First-principles data

We ran transition-state theory on RPBE//r2SCAN+rVV10 on the reaction O-SnCl3* + NH3 → O-SnCl2(NH2)* + HCl (co-reactant's ligand exchange; following O-H* + SnCl4 → O-SnCl3* + HCl; the grafted Sn is bonded to one O of the surface) on α-cristobalite SiO2(101) at a hydroxyl coverage of 4.9 nm⁻² (one OH per silanol Si) (A_cell = 1.63 nm²) (remark: r2SCAN+rVV10 missed its lab check on barriers; a lower path may exist) and found that its log10 of the rate of crossing the barrier in s⁻¹ (from the gas at 1 Torr, per free site, 300 °C) is -1.0, its log10 of the rate of crossing the barrier in s⁻¹ (from the gas at 1 Torr, per free site, 400 °C) is -0.6, its log10 of the rate constant of crossing the barrier in s⁻¹ (from the adsorbed state, 100 °C) is -3.8, its log10 of the rate constant of crossing the barrier in s⁻¹ (from the adsorbed state, 200 °C) is -0.5, its log10 of the rate constant of crossing the barrier in s⁻¹ (from the adsorbed state, 300 °C) is 1.7 and its log10 of the rate constant of crossing the barrier in s⁻¹ (from the adsorbed state, 400 °C) is 3.2.